| Compound | Case | Functional | Remark | min E_seg vs. substitutional solute in bulk IrAl (E_seg < 0: segregation favored) [eV] |
|---|---|---|---|---|
| S_Ir at the Σ3 (111)[1-10] STGB in CsCl-type IrAl | solute coverage of one atom per 0.62 nm² | RPBE | not checked against measurements; the solute relaxes over 1 Å off that site | -2.22 |